Calculated properties

crystal & symmetry & system & functional & theoretical band gap [eV] & experiment \\
\hline
SrRu$_{2}$Ge$_{2}$ & I4/mmm, #139 & (101) surface, slab thickness = 11.9 Å & WC & 0.00 & - \\
Ba$_{3}$In$_{2}$Ge$_{2}$ & Immm, #71 & - & HSE06 & 0.00 & - \\
Ru$_{3}$Pt$_{5}$Al$_{8}$ & Pm-3m, #221 & - & HSEsol & 0.00 & - \\
ScNbN$_{2}$ & P6$_{3}$/mmc, #194 & (11-20) surface, slab thickness = 4.6 Å & HISS & 0.00 & - \\
AgSn$_{4}$Sb$_{5}$ & I4/mmm, #139 & (100) surface, slab thickness = 8.5 Å & r2SCAN & 0.00 & - \\
V$_{3}$Mo$_{3}$Al & P-1, #2 & - & HSE06 & 0.00 & - \\
Mo$_{3}$CoNi$_{2}$Si$_{3}$ & Imm2, #44 & (100) surface, slab thickness = 3.7 Å & r2SCAN & 0.00 & - \\
MAX-phase V$_{2}$CGe & - & (11-20) surface, slab thickness = 5.9 Å & HSEsol & 0.00 & bulk V2CGe (MAX phase, P63/mmc): band gap 0 eV (a metal, no gap) \\
LaY$_{2}$Li$_{2}$Ag & I4mm, #107 & - & rSCAN & 0.00 & - \\
Ag3AuAl4O8 & Imm2 & - & PBEsol & 0.90 & - \\
ScZrRuFe & F-43m, #216 & (110) surface, slab thickness = 6.7 Å & HSE06 & 0.00 & - \\
Mn$_{2}$Ga$_{2}$Si & P-3m1, #164 & (0001) surface, slab thickness = 10.0 Å & vdW-DF-cx & 0.00 & - \\